HfF₄ in the amorphous phase, ligand transfer F* + In(CH3)3 → CH3* + InF(CH3)2, which hands CH3 to a top Hf atom (originally bonded to 6 F), 1.39 nm² cell by RPBE//r²SCAN+rVV10 (remark: r2SCAN+rVV10 missed its lab check on barriers; no saddle was found; one site of one small amorphous model; the barrier from the intact adsorbed state is unknown) -> effective barrier including desorption, defined as the largest rise from any state to a later state 1.11 eV
monoclinic ZrO₂ in P2₁/c, Ga_{Zr}-Hf_{Zr} complex, charge 0, spin 1/2, about C1 symmetry, nucleus: Zr with 7 O at 2.03 to 2.28 Å, 2.28 Å from the atom with the most spin by r²SCAN on HSE06 geometries (remark: a lower, rearranged state exists; the isotropic part is numerically unsure by about 3 MHz; the isotropic part lacks core polarization; in a test radical the isotropic part was over 25% off the all-electron value) -> isotropic ⁹¹Zr HFCC 9.27 MHz
non-crystalline Ga-Zn oxide of metal composition Ga:Zn = 1:2, Ga atom (bonded to 4 O; 3.62 Å from the defect) at an O vacancy (charge +2; the missing O was bonded to 4 Zn; nearest metals Zn at 1.9 Å, Zn at 2.1 Å, Zn at 2.4 Å, Zn at 3.0 Å and Zn at 3.3 Å) by r2SCAN (remark: not checked against measurements; a learned potential made the glass; without the cell's charged background, about 0.2 eV higher per unit of positive charge; with the core hole its sign may differ) -> initial-state Ga 1s binding energy relative to the average for gallium in the defect-free film 0.23 eV, Ga 1s BE shift (initial state only, same atom, defective minus pristine) 0.26 eV
non-crystalline Ga-Zn oxide of metal composition Ga:Zn = 2:1, Zn atom (bonded to 3 O and 1 H; to 4 O without the defect; 1.71 Å from the defect) at an O vacancy holding one H (charge +1; as H on metal; the missing O was bonded to 2 Ga and 1 Zn; nearest metals Ga at 1.7 Å, Zn at 1.8 Å, Ga at 3.0 Å, Zn at 3.3 Å and Ga at 3.5 Å) by r2SCAN (remark: such values missed their lab check; a learned potential made the glass) -> C_Q(⁶⁷Zn) 13.9 MHz, electric field gradient asymmetry parameter 0.74
a-Si₃N₄ slab carrying 4.3 F and 4.3 NH per nm² of surface, etch step (*N)SiF3 + CF4(g) → *N(CF3) + SiF4(g) (CF4 breaking the last Si-N back bond; once the site has reacted with 2 HF), at the Si that starts bonded to F at 1.57, F at 1.58, F at 1.58 and N at 1.67 Å, whose 1.67 Å bond breaks, 1.16 nm² cell by rev-vdW-DF2//r²SCAN+rVV10 (remark: not checked against measurements; its edge-sharing tetrahedra may be unusually reactive; one patch of a glass that a learned potential made; one site of one small amorphous model; the surface is metastable, as it has a lower form) -> E(separated products) − E(separated reactants) -0.61 eV, E(adsorbed products) − E(separated reactants) -0.87 eV, E_des of the gaseous product 0.26 eV
non-crystalline In-Zn oxide of metal composition In:Zn = 1:5, O atom (bonded to 2 In and 2 Zn at 1.97 to 2.25 Å), defect-free, quenched sample 5 by LAK on r²SCAN geometries (remark: such values missed their lab check; a learned potential made the glass) -> oxygen-17 quadrupolar coupling C_Q 0.93 MHz
reaction Al(iPr-amd)I* → Al(iPr-amd)* + I* on Al-terminated NiAl(100), iPr-amd: N,N'-diisopropylacetamidinate by RPBE//rev-vdW-DF2 (remark: the barrier may be far too high, as the top wasn't joined to the reactant; no saddle, as the path falls straight to the products) -> ΔE_max of the proposed path vs. adsorbed reactant 0.38 eV
antipolar Pbca Hf₀.₅Zr₀.₅O₂ co-doped with 3.12% Al and 3.12% Sc on the cation sublattice and charge-compensated by 1.56% vacancies on the O sublattice, stress-free, one quasi-random Hf15Zr15AlScO63 cell by HSE06 on r²SCAN+rVV10 geometries (remark: not checked against measurements) -> ΔE_HOMO relative to the polar Pca2_1 phase, aligned at the anions -0.12 eV, CBO with respect to the polar Pca21 phase, aligned at the anions -0.05 eV
adsorbate-free Ti(0001) surface, ordered monolayer of the phosphonic acid C8H19O3P (R-PO(OH)2 → RPO3H* + ½ H2, R = octyl), 3.37 molecules per nm², 1 per cell by BEEF-vdW on rev-vdW-DF2 geometries (remark: not checked against measurements; r2SCAN+rVV10's magnetism here may be an artefact; a packing that reacted further is lower, so the layer may not last; without spin, though the layer may be magnetic) -> SAM formation energy per molecule vs the unfunctionalized surface and gas-phase precursor (negative if exothermic) -3.96 eV
unsupported 6-cation-layer HfO₂ (100) slab cleaved from the antipolar Pbca phase, indexed on a 10.0 × 5.2 × 5.0 Å cell, with 1 H2O taken up on each face per 26 Å² cell by LDA on r²SCAN+rVV10 geometries (remark: the same calculation in r2SCAN+rVV10 missed its lab check; the bare film is only metastable) -> E_ads per H₂O on the clean slab (negative if exothermic) -2.315 eV
F⁻-induced cleavage of the Si-C bond of SiF₃-CH₂OH in water (cluster model of an as-deposited or plasma-treated low-k film), 3 further explicit waters, etchant at 1 mol/L, associative path by B3LYP-D4/C-PCM (remark: this method missed its lab check) -> ΔG at 25 °C from the lower to the upper of the two points defining the ωB97M-V barrier 136.7 kJ mol⁻¹
the reaction SiH4* → SiH3* + H* on Si-terminated tetragonal WSi2(112) precovered with 16.9 F per nm², 1.24 nm² cell by rev-vdW-DF2 (remark: this method missed its lab check on clean surfaces' barriers; the layer has a lower arrangement that the search missed; the surface itself rearranges; the layer rearranges into a higher form than its reference, and a lower one may exist; may include a further rebuilding of the surface) -> apparent activation barrier, referenced to the gas-phase reactant 1.55 eV, TS energy shift, covered minus clean surface, gas-referenced 1.32 eV